DFT results

| Crystal | Symmetry | Theory | Remark | Magnetization M [μ_B/atom] |
|---|---|---|---|---|
| NaTl2AgMo9Se11 | Cc | HSE | - | 0.00 |
| Cu2HfTe3 | C2/m | HSE | - | 0.00 |
| Zn3In2F8 | C2/m | r2SCAN+rVV10 | - | 0.00 |
| Ag3HgPO4 | C2 | HSEsol | - | 0.00 |
| InSiPS | P63mc | r2SCAN+rVV10 | - | 0.00 |
| ErHgSn | P6_3/mmc | r²SCAN | 4f moments left out | 0.00 |
| Ba2InPaS6 | P2_1/c | r²SCAN | - | 0.00 |
| Th2SiH2S | P-6m2 | r²SCAN | - | 0.00 |
| MgNiO3 | R-3 | r2SCAN+U | - | 0.00 |
| Ag5TlSe | P4/nmm | rev-vdW-DF2 | - | 0.00 |
| Ba6Sn2NBr | R-3 | r²SCAN | - | 0.00 |
| GeTe (germanium telluride) | Pnma | r2SCAN+rVV10 | - | 0.00 |
| Be4As2Te | I-4m2 | r²SCAN | - | 0.00 |
| LiZnSc7Ge4Mo12S42 | P3 | r²SCAN | - | 0.00 |
| TiRe4N3 | P-6m2 | revTPSS | - | 0.00 |
| PbC2N2H7I2Br | P1 | optB86b-vdW | - | 0.00 |